Holes in BaBiNa in P-62m, #189 was studied in r2SCAN + spin-orbit coupling (remark: The undoped crystal's own electrons and holes change the coefficient by 10 μV/K or more up to 10¹⁸ per cm³ at 600 K and up to 10¹⁹ at 900 K, and the second set's often at heavier doping and lower temperature too. Those values, of which some even have their sign reversed, hang on the gap, and on giving electrons and holes the same relaxation time. r2SCAN usually makes a gap too narrow. HSE06 gives these bands a gap of 0.47 eV), where its Seebeck coefficient at 600 K (doping 1e+18 per cm³) equals 499 μV/K, its Seebeck coefficient at 600 K (doping 1e+19 per cm³) equals 320 μV/K, its Seebeck coefficient at 600 K (doping 1e+20 per cm³) equals 168 μV/K and its Seebeck coefficient at 600 K (doping 1e+21 per cm³) equals 63 μV/K.

MoO$_{2}$ (molybdenum dioxide) in Fm-3m, #225 was studied in r2SCAN+U, where its rms displacement along one axis at 298 K (Mo) equals 0.045 Å and its rms displacement along one axis at 298 K (O) equals 0.057 Å.

Within r²SCAN, GeO$_{5}$RuSr in C2/c, #15 (at 600 K) is found to have a frequency below which heat is carried in 100 nm grains (50%) of 82 cm-1 and a frequency below which heat is carried in 100 nm grains (90%) of 302 cm-1.

Within HSE06 + spin-orbit coupling, electrons in Ag2Ga2Te3S in C2 is found to have a highest power factor over relaxation time (300 K) of 1.4 ×10¹⁰ W/(m K² s), a highest power factor over relaxation time (600 K) of 4.7 ×10¹⁰ W/(m K² s) and a highest power factor over relaxation time (900 K) of 13 ×10¹⁰ W/(m K² s).

FeO$_{8}$RuSr$_{4}$ in Cmmm, #65 was studied in r2SCAN+U and HSE06, where its highest polar longitudinal frequency equals 756 cm-1.

Within r2SCAN+rVV10, AlCrLa$_{3}$Se$_{7}$ in P1, #1 is found to have a rms displacement along one axis at 0 K (La) of 0.039 Å, a rms displacement along one axis at 0 K (Al) of 0.052 Å, a rms displacement along one axis at 0 K (Cr) of 0.048 Å and a rms displacement along one axis at 0 K (Se) of 0.044 Å.

Within HSE06 + spin-orbit coupling, holes in Cl$_{3}$CuRb$_{2}$ in Pnma, #62 (remark: The holes are so heavy that they may hop rather than move in bands, which the calculation assumes) is found to have a Seebeck coefficient at 300 K (doping 1e+18 per cm³) of 761 μV/K, a Seebeck coefficient at 300 K (doping 1e+19 per cm³) of 563 μV/K, a Seebeck coefficient at 300 K (doping 1e+20 per cm³) of 364 μV/K and a Seebeck coefficient at 300 K (doping 1e+21 per cm³) of 159 μV/K.

Within r²SCAN, Ag$_{2}$PdPt$_{3}$S$_{8}$ in P2/m, #10 (at 300 K) is found to have a frequency below which heat is carried in 100 nm grains (50%) of 58 cm-1 and a frequency below which heat is carried in 100 nm grains (90%) of 161 cm-1.

Holes in Li4Sr3Si2N6 in C2/m was studied in HSE06 + spin-orbit coupling, where its Seebeck coefficient at 300 K (doping 1e+18 per cm³) equals 579 μV/K, its Seebeck coefficient at 300 K (doping 1e+19 per cm³) equals 381 μV/K, its Seebeck coefficient at 300 K (doping 1e+20 per cm³) equals 188 μV/K and its Seebeck coefficient at 300 K (doping 1e+21 per cm³) equals 45 μV/K.

Within r2SCAN+U and HSE06, CrMnO$_{12}$P$_{3}$Ti in R3c, #161 is found to have a highest polar longitudinal frequency of 1281 cm-1.

Within r²SCAN, CaGa2P2 in P63/mmc is found to have a rms displacement at 298 K (Ca, c) of 0.097 Å, a rms displacement at 298 K (Ca, perpendicular to c) of 0.089 Å, a rms displacement at 298 K (Ga, c) of 0.084 Å, a rms displacement at 298 K (Ga, perpendicular to c) of 0.088 Å, a rms displacement at 298 K (P, c) of 0.086 Å and a rms displacement at 298 K (P, perpendicular to c) of 0.079 Å.

Within r²SCAN, LaCrO4(OH) in P21/c is found to have a nearest neighbours (O–H) of 0.97 Å, a nearest neighbours (Cr–O) of 1.61 Å and a nearest neighbours (La–O) of 2.45 Å.

Within r2SCAN+rVV10, CuIn$_{2}$PSe$_{2}$ in I-4m2, #119 (remark: may be too low, without LO-TO splitting) is found to have a highest phonon frequency of 333 cm-1.

Within r2SCAN + spin-orbit coupling, holes in SrMg2FeH8 in P-3m1 (remark: The holes are so heavy that they may hop rather than move in bands, which the calculation assumes) is found to have a Seebeck coefficient at 300 K (doping 1e+18 per cm³) of 804 μV/K, a Seebeck coefficient at 300 K (doping 1e+19 per cm³) of 606 μV/K, a Seebeck coefficient at 300 K (doping 1e+20 per cm³) of 408 μV/K and a Seebeck coefficient at 300 K (doping 1e+21 per cm³) of 210 μV/K.

Within r2SCAN+U, FeIn$_{2}$O$_{6}$Sc in R3, #146 (at 600 K) is found to have a frequency below which heat is carried (50%) of 68 cm-1 and a frequency below which heat is carried (90%) of 164 cm-1.

Within r²SCAN, CuSc$_{5}$Se$_{8}$ in F-43m, #216 (at 600 K) is found to have a cubic forces at classical thermal displacements percent of harmonic of 30, a four phonon percent of heat carrying phonons scattering of 14 and a tunnelling percent of conductivity of 14.

Within r2SCAN + spin-orbit coupling, holes in MgZrN2 in R-3m is found to have a Seebeck coefficient at 900 K (doping 1e+18 per cm³) of 768 μV/K, a Seebeck coefficient at 900 K (doping 1e+19 per cm³) of 574 μV/K, a Seebeck coefficient at 900 K (doping 1e+20 per cm³) of 376 μV/K and a Seebeck coefficient at 900 K (doping 1e+21 per cm³) of 188 μV/K.

MoAl5 in P6322 (at 300 K) was studied in r²SCAN (remark: metallic, and in good metals electrons carry most of the heat; the lattice part leaves out scattering by electrons, so may be too high), where its electronic thermal conductivity by Wiedemann Franz at 300 K equals 62 W/(m K), its lattice thermal conductivity (a) equals 11 W/(m K), its lattice thermal conductivity (b) equals 11 W/(m K) and its lattice thermal conductivity (c) equals 14 W/(m K).

Within r²SCAN, Au$_{2}$O$_{4}$Zn in I4$_{1}$/amd, #141 is found to have a static dielectric constant of 8.2.

Within r2SCAN + spin-orbit coupling, electrons in the conduction band of In$_{2}$Li$_{2}$S$_{6}$Si in Cc, #9 is found to have a Seebeck coefficient at 600 K (doping 1e+18 per cm³) of -478 μV/K, a Seebeck coefficient at 600 K (doping 1e+19 per cm³) of -283 μV/K and a Seebeck coefficient at 600 K (doping 1e+20 per cm³) of -116 μV/K.

alpha-germanium(IV) nitride (at 300 K) was studied in r²SCAN, where its median free path (heat carriers) equals 350 nm, its median speed (heat carriers) equals 4.0 km/s and its median lifetime (heat carriers) equals 74 ps.

Holes in CaLaNO in P4/mmm, #123 was studied in HSE06 + spin-orbit coupling, where its Seebeck coefficient at 600 K (doping 1e+18 per cm³) equals 568 μV/K, its Seebeck coefficient at 600 K (doping 1e+19 per cm³) equals 373 μV/K, its Seebeck coefficient at 600 K (doping 1e+20 per cm³) equals 197 μV/K and its Seebeck coefficient at 600 K (doping 1e+21 per cm³) equals 89 μV/K.

Within HSE06 + spin-orbit coupling, holes in SrCuScSe3 in P21/m is found to have a Seebeck coefficient at 300 K (doping 1e+18 per cm³) of 528 μV/K, a Seebeck coefficient at 300 K (doping 1e+19 per cm³) of 333 μV/K, a Seebeck coefficient at 300 K (doping 1e+20 per cm³) of 158 μV/K and a Seebeck coefficient at 300 K (doping 1e+21 per cm³) of 23 μV/K.

Within r2SCAN + spin-orbit coupling, electrons in the conduction band of ordered Ga$_{0.25}$Al$_{0.75}$P in P-43m, #215 is found to have a Seebeck coefficient at 600 K (doping 1e+18 per cm³) of -607 μV/K, a Seebeck coefficient at 600 K (doping 1e+19 per cm³) of -409 μV/K, a Seebeck coefficient at 600 K (doping 1e+20 per cm³) of -217 μV/K and a Seebeck coefficient at 600 K (doping 1e+21 per cm³) of -74 μV/K.